DFT results

According to hybrid DFT (HSE06), Ba3Ta2O8 (space group R-3m) has a computed band gap of 6.06 eV. At the r2SCAN+rVV10 with HSE06 band edges level, the Cr(100)/MoSe₂ monolayer junction (remark: this method failed a lab check: a barrier's change between two contacts, against spectra) shows a Schottky barrier height for electrons of 0.671 eV and a Schottky barrier height for holes of 1.13 eV. At the hybrid DFT (HSE06) level, In₂CdGeN₄ (space group Pmn2₁) (carriers: holes) shows a smallest principal hole effective mass (HSE06) of 0.71 m₀, a HSE06 hole effective mass along the heaviest direction of 2.17 m₀, an assured m*_DOS,h (HSE06) of 1.66 m₀, a valence-band Nv*K* at the HSE06 level of 1.5, an assured valence-band Fermi surface complexity factor Nv*K* from HSE06 of 1.5 and a smallest HSE06 direct gap between the top two valence bands near the band edge of 0.00 eV. According to r2SCAN+rVV10, ilmenite-type CaSnO₃(011̄2) on top of sulvanite-type Cu₃TaTe₄(110) has an ideal work of separation (W_sep) of 0.689 J/m2, a shortest nearest-neighbor distance across the interface of 1.88 Å and an interface dipole potential step ΔV of -0.458 eV. At the r2SCAN+rVV10 level, Fm-3m Co(110) on Pmc21 AlGaN2(100) [wurtzite (11-20)], fit 2 (remark: this method failed a lab check: work of separation) shows an ideal work of separation (W_sep) of 2.30 J/m2. At the r2SCAN+rVV10 level, Pnnm RuSb2(110) on F-43m GaAs(110) shows an ideal work of separation (W_sep) of 0.846 J/m2, a shortest nearest-neighbor distance across the interface of 2.55 Å and an interface dipole potential step ΔV of -0.360 eV. According to DFT (r2SCAN), MoNb₂ (space group I4/mmm) has a formation enthalpy of -0.10 eV atom⁻¹. According to r2SCAN+rVV10 with HSE06 band edges, orthorhombic perovskite SrRuO₃(010) on top of monoclinic InGa₃N₄(010) [wurtzite (11-20)] (remark: this method failed a lab check: a barrier's change between two metals on one substrate) has a Schottky barrier height for electrons of 0.822 eV and a Schottky barrier height for holes of 1.37 eV. At the HSE06+SOC level, MgS/Zn0.5625Mg0.4375S0.375Se0.625 on ZnSe0.8125Te0.1875(110) shows a conduction band offset of Zn₀.₅₆₂₅Mg₀.₄₃₇₅S₀.₃₇₅Se₀.₆₂₅ with respect to MgS of -0.424 eV, a valence band offset of MgS with respect to Zn₀.₅₆₂₅Mg₀.₄₃₇₅S₀.₃₇₅Se₀.₆₂₅ of -1.03 eV, a computed band gap Eg of MgS of 4.36 eV and a computed band gap Eg of Zn₀.₅₆₂₅Mg₀.₄₃₇₅S₀.₃₇₅Se₀.₆₂₅ of 2.91 eV. According to r2SCAN+rVV10, Sr(111) on TaN-terminated ε-Fe2N-type Ta₂N(101̄1) has a separation work of 1.81 J/m2, a work of adhesion Wad (at most 2γ_metal) of 0.859 J/m2, a Young's contact angle of 0 degrees and a separation between the metal and substrate slabs of 2.09 Å. According to DFT (r2SCAN), a film of Ru on BAs(110) has an interfacial energy σ of 1.45 J/m2. According to r2SCAN+rVV10, fcc Cu(111) on top of monoclinic CuNbO₃(021) (remark: this method failed a lab check: work of separation) has an ideal work of separation (W_sep) of 0.922 J/m2. According to r2SCAN+rVV10, orthorhombic SrSnO₃(001) on top of cubic Ge(110), fit 2 has an ideal work of separation (W_sep) of 1.68 J/m2, a shortest nearest-neighbor distance across the interface of 1.82 Å and an interface dipole potential step ΔV of -0.768 eV. According to r2SCAN+rVV10, Zr5CuBi3 (space group P63/mcm) has a crystal density of 9.77 g/cm3, a formation energy with respect to competing phases of -70 meV atom⁻¹, a cohesive energy of 5.14 eV atom⁻¹ and a total density of states (TDOS) at EF of 0.49 per eV per atom. According to r2SCAN+rVV10, tetragonal AlGaAs₂(001) [zincblende (100)] on top of cubic SrO(100) has an ideal work of separation (W_sep) of 0.880 J/m2, a shortest nearest-neighbor distance across the interface of 1.92 Å and an interface dipole potential step ΔV of 3.02 eV. According to r2SCAN+rVV10 with HSE06 band edges, the cubic ZnS(110)/orthorhombic LaGaO₃(001) heterojunction has a valence band offset of ZnS with respect to LaGaO₃ of 1.87 eV and a conduction band offset of ZnS with respect to LaGaO₃ of -0.234 eV. According to DFT (r2SCAN), TaB (space group Cmcm) has a total magnetic moment per atom of 0.00 μB per atom. According to r2SCAN+rVV10, cubic Rb₂O(111) on top of β-TeO₃(0001) has an ideal work of separation (W_sep) of 1.71 J/m2, a shortest nearest-neighbor distance across the interface of 2.66 Å and an interface dipole potential step ΔV of -7.08 eV. At the r2SCAN+rVV10 with HSE06 band edges level, the Cu(100)/PbI₂ monolayer junction (remark: this method failed a lab check: a barrier's change between two contacts, against spectra) shows a Schottky barrier height for holes of 2.76 eV. According to r2SCAN+rVV10, tetragonal TiAl₃(001) on top of cubic TiN(100) has an ideal work of separation (W_sep) of 2.09 J/m2, a shortest nearest-neighbor distance across the interface of 2.07 Å and an interfacial contact potential of 1.58 eV. At the r2SCAN+rVV10 with HSE06 band edges level, the orthorhombic Na₂PtO₂(001)/cubic CaF₂(110) heterojunction shows a valence band offset of Na₂PtO₂ with respect to CaF₂ of 5.80 eV and a conduction band offset of Na₂PtO₂ with respect to CaF₂ of -0.502 eV. According to HSE06+SOC, the In₀.₁₂₅Al₀.₅Ga₀.₃₇₅As/Al₀.₂₅Ga₀.₇₅As₀.₃₇₅P₀.₆₂₅ interface, pseudomorphic on GaAs(001) has a conduction band offset of Al₀.₂₅Ga₀.₇₅As₀.₃₇₅P₀.₆₂₅ with respect to In₀.₁₂₅Al₀.₅Ga₀.₃₇₅As of -0.162 eV, a valence band offset of In₀.₁₂₅Al₀.₅Ga₀.₃₇₅As with respect to Al₀.₂₅Ga₀.₇₅As₀.₃₇₅P₀.₆₂₅ of 0.0845 eV, a computed band gap Eg of In₀.₁₂₅Al₀.₅Ga₀.₃₇₅As of 1.85 eV and a computed band gap Eg of Al₀.₂₅Ga₀.₇₅As₀.₃₇₅P₀.₆₂₅ of 1.78 eV. At the r2SCAN+rVV10 level, hexagonal Zn(0001) on top of orthorhombic GeS(100) (remark: this method failed a lab check: work of separation) shows an ideal work of separation (W_sep) of 0.547 J/m2. According to r2SCAN+rVV10 with HSE06 band edges, F-43m SiC(110) on Fm-3m PbSe(110) has a valence band offset of SiC with respect to PbSe of -1.17 eV and a conduction band offset of SiC with respect to PbSe of 0.747 eV. According to r2SCAN+rVV10 with HSE06 band edges, bcc K(110) on top of tetragonal NiSi₃P₄(102) (remark: this method failed a lab check: a barrier's change between two metals on one substrate) has a Schottky barrier height for electrons of 0.581 eV and a Schottky barrier height for holes of 0.331 eV. At the DFT (r2SCAN) level, Ga₂Mg₆La (space group P4/mmm) shows a crystal density of 3.44 g/cm3, a formation energy with respect to competing phases of 4 meV atom⁻¹, a cohesive energy of 2.49 eV atom⁻¹ and a total density of states (TDOS) at EF of 0.35 per eV per atom. At the r2SCAN+rVV10 level, a vertical PtSSe/WSTe heterostructure of monolayers shows an Eb of 16.3 meV/Å^2, a separation between the two sheets of 3.74 Å and a potential step due to the interface dipole of 0.143 eV. According to r2SCAN+rVV10 with HSE06 band edges, the trigonal CaCd₂Sb₂(0001)/trigonal SiO₂(101̄0) heterojunction has a valence band offset of CaCd₂Sb₂ with respect to SiO₂ of 3.61 eV and a conduction band offset of CaCd₂Sb₂ with respect to SiO₂ of -3.67 eV. According to r2SCAN+rVV10 with HSE06 band edges, orthorhombic PtGe₂(110) on top of tetragonal Sr₂TiO₄(001) (remark: this method failed a lab check: a barrier's change between two metals on one substrate) has a Schottky barrier height for electrons of 0.237 eV and a Schottky barrier height for holes of 3.30 eV. At the r2SCAN+rVV10 with HSE06 band edges level, Cmcm YBO3(100) on I-42d AgInS2(101) shows a valence band offset of YBO₃ with respect to AgInS₂ of -2.43 eV and a conduction band offset of YBO₃ with respect to AgInS₂ of 3.24 eV. According to r2SCAN+rVV10, Fm-3m CoSi2(111) on P-3m1 BaMg2P2(0001) (remark: this method failed a lab check: work of separation) has an ideal work of separation (W_sep) of 1.43 J/m2. According to DFT (r2SCAN), ZnMoO4 (space group P-1) has a bulk modulus B of 73 GPa.